Computed values

Formula	Case	Functional	Remark	Thermochemical threshold at 0 K [eV]
gas-phase dissociative electron attachment e⁻ + BCl2(NMe3) → BCl(NMe3) + Cl⁻	-	r2SCAN-D4//ωB97X-D3(BJ)	not checked against measurements	1.11
gas-phase dissociative ionization e⁻ + Te(SMe)2 → Te(SMe)⁺ + SMe + 2 e⁻	-	CCSD(T)//ωB97X-D3(BJ)	not checked against measurements; a ground state's spin is unsure	10.31
gas-phase dissociative ionization e⁻ + GaCl2(NEtMe) → GaCl(NEtMe)⁺ + Cl + 2 e⁻	-	PBE0-D3(BJ)//ωB97X-D3(BJ)	not checked against measurements	11.21
gas-phase dissociative ionization e⁻ + BMeBr → BBr⁺ + CH3 + 2 e⁻	-	B2GP-PLYP-D3(BJ)//ωB97X-D3(BJ)	not checked against measurements	12.39
the gas-phase dissociative ionization e⁻ + ZnMe(OPh) → ZnMe⁺ + OPh + 2 e⁻	-	B2GP-PLYP-D3(BJ)//ωB97X-D3(BJ)	not checked against measurements; spin-contaminated	10.61
H⁻ + GeFCl⁺ ion-pair channel of gas-phase GeHFCl under electron impact	-	CCSD(T)//ωB97X-D3(BJ)	not checked against measurements	11.20
the gas-phase dissociative ionization e⁻ + IF → I + F⁺ + 2 e⁻	-	B2GP-PLYP-D3(BJ)//ωB97X-D3(BJ)	not checked against measurements	19.96
reaction CF3CH2(g) + e⁻ → CF3CH⁺(g, rearranged) + H⁻(g) + e⁻	parent molecule: 2,2,2-trifluoroethyl radical	ωB97M-V//ωB97X-D3(BJ)	not checked against measurements	11.53
dissociative attachment process e + WF2Cl → Cl⁻ + WF2 in the gas phase	-	B2GP-PLYP-D3(BJ)//ωB97X-D3(BJ)	not checked against measurements; a ground state's spin is unsure	0.42
the gas-phase dissociative electron attachment e⁻ + MeN=CH2 → CH2NCH2 + H⁻	parent molecule: N-methylmethanimine	CCSD(T)//ωB97X-D3(BJ)	not checked against measurements	3.04
NO⁻ + Fe(CO) fragmentation channel in DEA to gaseous Fe(CO)(NO)	-	r2SCAN-D4//ωB97X-D3(BJ)	not checked against measurements; the double hybrid and the other functionals disagree; a ground state's spin is unsure	2.50
the gas-phase dissociative ionization e⁻ + BMeEt → BMe⁺ + C2H5 + 2 e⁻	-	r2SCAN-D4//ωB97X-D3(BJ)	not checked against measurements	11.60
O⁻ + WOF2⁺ ion-pair channel of gas-phase WO2F2 under electron impact	-	r2SCAN-D4//ωB97X-D3(BJ)	not checked against measurements	14.93
gas-phase dissociative ionization e⁻ + Ti(allyl)Cl3 → Ti(allyl)Cl2⁺ + Cl + 2 e⁻	-	ωB97M-V//ωB97X-D3(BJ)	not checked against measurements	11.06
the gas-phase ion-pair formation e⁻ + iBu → Me2C=CH2⁺ + H⁻ + e⁻	parent molecule: isobutyl radical	r2SCAN-D4//ωB97X-D3(BJ)	not checked against measurements	9.50
the gas-phase dissociative electron attachment e⁻ + C6F12O → CF3CF2C(O)C(CF3)2⁻ + F	parent molecule: perfluoro(2-methyl-3-pentanone)	ωB97M-V//ωB97X-D3(BJ)	not checked against measurements	0.24